Computed values

DD-RSH-CAM predicts that Ge on Al's site in alpha-Al2O3 (R-3c) has a r_min(Ge–O), charge state q = +1 of 1.83 Å, a distance of the Ge atom from the lattice site, charge +1 of 0.02 Å, a r_min(Ge–O), charge state q = -1 of 2.06 Å, a distance of the Ge atom from the lattice site, charge -1 of 0.28 Å, a r_min(Ge–O), charge state q = -3 of 2.05 Å and a distance of the Ge atom from the lattice site, charge -3 of 0.68 Å. HSE predicts that an O vacancy with added H and F near the interface of amorphous HfO2 on amorphous InGa3Zn2O8 (0.7 Å into the a-InGa3Zn2O8 from interface 1) (remark: one site in one model; includes a wider rearrangement of the stack; the passivant doesn't stay bonded at the defect; not checked against measurements) has a binding energy (positive if bound) relative to a free H atom and a free F atom (charge +1 before and after) of 6.67 eV. LAK on r²SCAN geometries gives an O atom (bonded to 2 In and 2 Zn; 3.49 Å from the defect) at an O vacancy holding one H (charge +1; as H on metal; the missing O was bonded to 4 In; nearest metals In at 2.0 Å, In at 2.1 Å, In at 2.2 Å, In at 2.8 Å and In at 3.7 Å) in amorphous In-Ga-Zn oxide (In:Ga:Zn = 4:1:1) (remark: such values missed their lab check; a learned potential made the glass) a NQCC C_Q for ¹⁷O of -2.88 MHz. r²SCAN predicts that migration of the Mn_Ta–V_Ta pair in WC-type tantalum mononitride (path: the lowest for long-range travel within one plane) (remark: not checked against measurements) has a migration energy of 3.12 eV, a migration volume (positive if pressure raises the barrier) of 3.1 Å3, a strain derivative of the migration barrier for biaxial strain in the (001) plane (tensile positive) of -176 meV/%, a (∂E_m/∂ε)_min over orientations, uniaxial stress along [100], tension positive of -105 meV/% and a largest (most positive) strain coefficient of the migration energy among orientations, under uniaxial tension along [100] of 24 meV/%. rev-vdW-DF2 predicts that N substituting for one Ti atom at a depth of 1.3 Å in Al-terminated γ-TiAl(110) (planes indexed using the cell with four atoms, the nitrogen atom shifts off its site when relaxed) (remark: this method missed its lab check on pure metals) has a ΔE_sub (N from NH3(g) − 3/2 H2(g), Ti to Ti(s)) of 0.50 eV and an energy of the impurity at this site relative to the same kind of site 4.2 Å deep (negative means more stable here) of 0.15 eV. LDA on r²SCAN+rVV10 geometries predicts that an O vacancy at the 180° domain wall on (10-10) in wurtzite ZnO (inversion domain boundary of zigzag IDB* type, charge state +2, wall area per defect 101 Å²) (remark: not checked against measurements; uncorrected for its images' field, which can attract the wall) has an E_b to the domain wall (positive if attractive) of 0.277 eV and an abs(E_domain 1 − E_domain 2) of the defect of 0.000 eV. r²SCAN+rVV10//rev-vdW-DF2 gives the reaction MoOCl4* → MoOCl3* + Cl* on Mo(110) precovered with 5.3 O per nm² (1.12 nm² cell) (remark: this method puts whole depositions too far uphill; the layer rearranges into a higher form than its reference, and a lower one may exist; an adsorbed state may be short-lived; it may split as it lands) an energy change of the surface reaction, each species adsorbed on its own of -0.93 eV. GGA-PBEsol gives Pt_3 cluster on the clean Ti-terminated TiN(111) surface (lowest-energy structure found, unreacted with the surface) (remark: the same calculation in r2SCAN+rVV10 missed its lab check; includes a change of the slab's own moment; the program warned about an electronic state; the slab's magnetism may be an artefact) an energy released per atom on forming the adsorbed cluster from free gas-phase atoms (positive if exothermic) of 7.49 eV. rev-vdW-DF2 gives SiC* on Si-terminated TaSi2(10-12) (remark: this method missed its lab check) an E_form (ref. CH4(g), SiH4(g), H2(g)) of 0.57 eV. HSE06 on r²SCAN+rVV10 geometries gives Co-doped orthorhombic Pbcn HfO2 with 6.25% of cation sites doped and charge-compensating O vacancies on 3.12% of O sites (σ = 0, single SQS configuration, Hf30Co2O62) (remark: not checked against measurements) a highest occupied state relative to that of the ferroelectric Pca2_1 phase (anion alignment) of 0.28 eV and a ΔE_CBM vs polar Pca21 phase (anion alignment) of 0.04 eV. PBE0-D3(BJ)//ωB97X-D3(BJ) gives gaseous WHCl4 (name: tetrachlorohydridotungsten) (remark: not checked against measurements) an IP_vert of 8.34 eV, an adiabatic IE of 8.11 eV, an EA (vertical) of 2.42 eV, an adiabatic electron affinity of 3.01 eV and an E(neutral) − E(anion) at the anion's equilibrium geometry of 3.51 eV. ωB97M-V//ωB97X-D3(BJ) predicts that the gas-phase dissociative ionization e⁻ + SnEt2Cl → SnEt2⁺ + Cl + 2 e⁻ (remark: not checked against measurements) has a 0 K thermochemical limit for the reaction of 10.47 eV. rev-vdW-DF2 predicts that adsorbed SiFI2 on the Si-terminated (011) surface of MnP-type RhSi (axis convention b < a < c) (remark: this method missed its lab check; some starts fell apart, so it may be short-lived) has a ΔE_f [HF(g)/SiH4(g)/HI(g)/H2(g) reference] of -4.23 eV. GGA-PBEsol gives antipolar orthorhombic (Pbca) ZrO2 with Y on 6.25% of the cation sites and compensating vacancies on 1.56% of the O sites (clamped to the polar phase's (111) plane at +2% biaxial strain, in its own lowest orientation, one quasi-random Zr30Y2O63 cell) (remark: not checked against measurements) a calculated electronic band gap (counting any defect levels) of 3.6 eV. r²SCAN gives the Σ17 (410)[001] symmetric tilt grain boundary in fluorite CoSi2 (remark: not checked against measurements; a lower structure may exist) a GBE of 1.229 J/m2 and an area-normalised excess volume of 0.21 Å. r²SCAN-D4//ωB97X-D3(BJ) predicts that the gas-phase ion-pair formation e⁻ + Ru(EtCp)Me(CO) → Ru(EtCp)(CO)⁺ + CH3⁻ + e⁻ (remark: not checked against measurements) has a 0 K thermochemical limit for the reaction of 8.90 eV. B2GP-PLYP-D3(BJ)//ωB97X-D3(BJ) gives the gas-phase dissociative ionization e⁻ + BEtCl → BEt + Cl⁺ + 2 e⁻ (remark: not checked against measurements) a 0 K thermochemical limit for the reaction of 17.06 eV. rev-vdW-DF2 gives SiH2OCH3 adsorbed on Si-terminated ZrSi2(021) (axes c < a < b) a d_min(O–Zr), adsorbate O to surface Zr of 2.35 Å, a shortest bond from adsorbate Si to surface Si of 2.31 Å, a d_min(Si–Zr), adsorbate Si to surface Zr of 3.31 Å, a d(C–H) in the adsorbate of 1.10 Å, a d(C–O) in the adsorbate of 1.44 Å and a d(O–Si) in the adsorbate of 1.71 Å. r²SCAN predicts that Y-doped layered hexagonal Al0.67Sc0.33N (8.33% of cation sites, layers held flat) (in-plane lattice fixed to that of wurtzite (0001) at +2% biaxial strain, one Al28Sc16Y4N48 special quasirandom structure) (remark: the same calculation in HSE06 missed its lab check) has a calculated electronic band gap (counting any defect levels) of 1.5 eV. harmonic transition-state theory on rev-vdW-DF2 predicts that the reaction SiClF3* → SiClF2* + F* on Si-terminated NbSi2(10-12) (remark: this method missed its lab check on barriers) has a log10 of the forward rate coefficient in s⁻¹ at 200 °C of 4.4, a log10 of the forward rate coefficient in s⁻¹ at 300 °C of 5.7, a log10 of the forward rate coefficient in s⁻¹ at 400 °C of 6.6, a lg(k_rev/s⁻¹) at 300 °C, site-normalised, unit coverages of 2.5 and a log10 of the reaction probability per incident gas molecule at 300 °C of -7.9. HISS predicts that Ag on Si's site in beta-Si3N4 (P63/m) (net spin 4 μB at charge +1 and 3 μB at charge 0) (remark: the spin is unsure; a real capture probably passes through an excited state; such barriers missed their lab check, and real ones can be far lower) has a classical hole-capture energy barrier from the crossing of the configuration-coordinate curves, initial charge 0 of 0.00 eV and an activation barrier for capture of a hole at charge 0, Marcus model of 0.00 eV. r²SCAN + T-matrix and Boltzmann transport predicts that C substituting for P in zinc-blende aluminium phosphide (q = -1, defect density 1×10²⁰ cm⁻³, without phonon-carrier scattering) (remark: this method missed its lab check on dopants that give free carriers; the defect's scattering is probably a little low) has a lattice thermal conductivity at 300 K with defect scattering from force-constant changes only of 76.6 W/m·K. PBEsol on r²SCAN+rVV10 geometries gives a free-standing (001) film of 6 cation layers cut from polar orthorhombic (Pca21) HfO2 (polar axis c, with 2 × (O replaced by NH) on each face per 26 Å² cell, faces named by its polarization as cut) (remark: not checked against measurements; the film left that phase as it relaxed, and what it became depends on the search; rough, as the bare film leaves this phase) a substitution energy relative to the clean slab, per O replaced by NH, with NH3 as reactant and H2O as by-product (negative if exothermic) of 0.941 eV. HSE06 on r²SCAN geometries gives a Zn atom (neighbours O at 1.92, 1.93, 1.98 and 2.16 Å; nearest metal Ga at 2.86 Å; 5.1 Å from the defect) at an O vacancy (charge +1; the missing O was bonded to 1 Ga and 3 Zn; nearest metals Ga at 1.6 Å, Zn at 2.3 Å, Zn at 2.4 Å, Zn at 2.5 Å and Ga at 3.5 Å) in Ga-Zn-O in the amorphous phase (Ga:Zn at. ratio 1:2) (remark: a learned potential made the glass; this form is never the stable one in HSE06) a N_s↑ − N_s↓ in the atom's PAW sphere of 0.002 electrons, an α minus β p-electron population in the atom's PAW sphere of 0.002 electrons and a d-orbital spin population in the atom's PAW sphere of 0.002 electrons.